Compound	System	Method	Remark	Shift of the valence band edge on doping (aligned at the host's cores) [eV]	Spectral weight kept by the valence band edge [%]	Share of the valence band edge on F [%]	Shift of the conduction band edge on doping (aligned at the host's cores) [eV]	Spectral weight kept by the conduction band edge [%]	Share of the conduction band edge on F [%]
cubic SrTiO3 (Pm-3m) doped with F on 2.08% of the O sites (1.0×10²¹ cm⁻³)	neutral dopants in a periodic supercell, undoped r2SCAN lattice parameters, without SOC	HSE06 on r2SCAN geometries	not checked against measurements; forms that distort the whole host were lower	-0.064	97	0.1	0.045	99	0.0